According to r²SCAN, HfCuGaAl (Pmmm) has an intensity reflection coefficient at 450 nm of 52 %, an intensity reflection coefficient at 550 nm of 48 %, an intensity reflection coefficient at 633 nm of 48 % and an intensity reflection coefficient at 650 nm of 49 %.
According to r²SCAN, O9 Rh1 Sr3 Ti2 (P-3m1) has an intensity reflection coefficient at 450 nm of 28 %, an intensity reflection coefficient at 550 nm of 19 %, an intensity reflection coefficient at 633 nm of 20 % and an intensity reflection coefficient at 650 nm of 20 %.
According to r²SCAN, Co2 In1 U2 (P4/mbm) has an intensity reflection coefficient at 450 nm of 54 %, an intensity reflection coefficient at 550 nm of 58 %, an intensity reflection coefficient at 633 nm of 59 % and an intensity reflection coefficient at 650 nm of 59 %.
According to r2SCAN+rVV10, La3PI3 (I4132) has an intensity reflection coefficient at 450 nm of 17 %, an intensity reflection coefficient at 550 nm of 14 %, an intensity reflection coefficient at 633 nm of 16 % and an intensity reflection coefficient at 650 nm of 18 %.
At the r²SCAN level, NdPt (Cmcm) shows an intensity reflection coefficient at 450 nm of 51 %, an intensity reflection coefficient at 550 nm of 46 %, an intensity reflection coefficient at 633 nm of 41 % and an intensity reflection coefficient at 650 nm of 40 %.
At the r2SCAN+rVV10 level, BiSb (Imm2) shows an intensity reflection coefficient at 450 nm of 82 %, an intensity reflection coefficient at 550 nm of 80 %, an intensity reflection coefficient at 633 nm of 78 % and an intensity reflection coefficient at 650 nm of 77 %.
At the r²SCAN level, Ni2Cu7Zn3 (I4/mmm) shows an intensity reflection coefficient at 450 nm of 60 %, an intensity reflection coefficient at 550 nm of 67 %, an intensity reflection coefficient at 633 nm of 70 % and an intensity reflection coefficient at 650 nm of 71 %.
At the r²SCAN level, Ca2 Pt1 Ru1 Sn4 (Amm2) shows an intensity reflection coefficient at 450 nm of 51 %, an intensity reflection coefficient at 550 nm of 48 %, an intensity reflection coefficient at 633 nm of 45 % and an intensity reflection coefficient at 650 nm of 45 %.